Rb2AgIrCl6 in Fm-3m; r2SCAN+rVV10; energy above the hull (EAH) 0.0 meV/atom; E_coh per atom 3.42 eV per atom; ρ_calc 4.54 g/cm³; formation enthalpy with spin-orbit coupling -1.400 eV per atom
double perovskite La2ZnPtO6; r²SCAN; per cent change in a-axis length for a unit-cell volume change of 1 per cent 0.22; axial strain εb (%) at a volume strain of 1% 0.51; percent change in lattice parameter c per 1% change in volume 0.23